formula, symmetry, case, theory, remark, result
gaseous MnO2F, -, name: fluorodioxomanganese, binary-encounter-Bethe (BEB) theory on Hartree-Fock orbitals with an ωB97M-V threshold, "not checked against measurements; its ionization threshold is unsure; Hartree-Fock's electronic state differs from DFT's, so it's rougher; a ground state's spin is unsure", "electron-impact ionization rate coefficient (Maxwellian electrons, kT = 2 eV) 2e-17 m³/s"
baddeleyite-type hafnium(IV) oxide, -, "(In(Hf) + H(i)) complex, spin magnetic moments of 1 and 0 μB in charge states -1 and -2, respectively, metastable in charge state -1", DFT-r2SCAN, "one charge is never the lowest (negative U); the pair isn't bound at some charges; the host also self-traps holes; from an extrapolated curve; such barriers missed their lab check, and real ones can be far lower", classical capture barrier from the configuration-coordinate curves (hole capture at charge -2) 0.13 eV
alpha-Al2O3, R-3c, "C on O's site next to Hf on Al's site, charge 0, spin 1/2, about C1 symmetry, nucleus: O with 4 Al at 1.85 to 2.01 Å, 2.67 Å from the atom with the most spin", DFT-HSE06, -, isotropic ¹⁷O hyperfine coupling a -12.8 MHz; axial ¹⁷O hyperfine coupling b (A∥ = a + 2b) -5.03 MHz; quadrupole coupling eQVzz/h of ¹⁷O 2.85 MHz; field-gradient asymmetry η 0.43; net spin on the atom (in its Voronoi cell) 0.030 electrons; net s spin on the atom (in its PAW sphere) 0.002 electrons
Mn solute at the fcc Cu Σ3 (112)[1-10] STGB, -, "substitutional (Cu replaced), solute loading 1.6 atoms per nm²", r2SCAN + Landauer transport, this method missed its lab check on pure metals' clean boundaries; the functionals differ widely on the added resistance; what a magnetic solute adds depends strongly on the functional; may not be converged, specific resistance of one spin channel alone (spin up) 0.210 fΩ m²; specific resistance of one spin channel alone (spin down) 0.383 fΩ m²
Ge-S bond oxidation in an aqueous medium with H2O2 as the oxidizing agent (GeS2 represented by a GeH2(OH)-SGeH3 cluster), -, "with 3 extra water molecules treated explicitly, 1 mol L⁻¹ etchant, oxidation via a multistep mechanism", ωB97M-V/SMD//B3LYP-D4, "this method missed its lab check; B3LYP-D4 and ωB97M-V disagree, so the saddle may be misplaced; probably too high, as this functional overestimates saddles with a long O-O bond", "log10 of the Eyring rate per bond in s⁻¹ (25 °C, 1 mol/L of etchant) -14.7; log10 of the second-order Eyring rate constant per bond in L mol⁻¹ s⁻¹ (25 °C, dilute limit) -14.7"
clean rutile TiO2(110) surface, -, "ligand transfer O* + PCl3 → O-PCl2* + Cl*, which hands Cl to a top Ti atom (originally bonded to 5 O), surface unit cell of 1.15 nm²", HSE06-D3(BJ)//r2SCAN+rVV10, not checked against measurements; a higher saddle may lie on the way; a lower path may exist; a spin crossing wasn't calculated; its electronic state is in doubt; other bonds change too; sensitive to the slab's thickness; the saddle covers only a later part of the step, transition-state energy (relative to the separated reactants) -0.65 eV
orthorhombic LiRh3, Imm2, -, DFT-r2SCAN, not checked against measurements, share of the projected density of states at the Fermi level (Li s orbitals) 1 %; share of the projected density of states at the Fermi level (Rh s orbitals) 5 %; share of the projected density of states at the Fermi level (Rh p orbitals) 2 %; share of the projected density of states at the Fermi level (Rh d orbitals) 92 %
aqueous Hf-O scission with F⁻ as the etching species (Hf(OH)3-OHf(OH)3 cluster for HfO2), -, "pathway with the entering group first bound to the metal, at 1 M etchant with 2 more explicit waters", PBE0-D3(BJ)/SMD//B3LYP-D4, "this method missed its lab check; includes the metal's uptake of water; the metal may hold too few waters; forms with a further bridge, which can be much lower, were left out", Gibbs energy of the product complex relative to the separated reactants (25 °C) -51.6 kJ/mol